- ZnTc2Zr(110) (Fm-3m): r2SCAN+rVV10 surface energy γ 1.74 J m⁻²